DFT results

* K2LiVS4 (Fddd): PET-OMat-S (machine-learned potential) E_f -1.19 eV/atom
* Ag2ZnSnS4 (I-42m): PBE+rVV10L (remark: doubtful: it includes the strain energy of another functional's geometry) E − E(Pmn21) 6.53 meV atom⁻¹
* Al3PAs2 (P3m1), uniaxially strained by -1% along [11-20]: DFT-PBE E_strain 0.810 meV atom⁻¹, uniaxial stress (+ tensile, − compressive) -1.130 GPa
* HfNb3 (P-6m2): DFT (LDA) (remark: without LO-TO splitting) maximum zone-center phonon frequency (no LO-TO splitting) 237 1/cm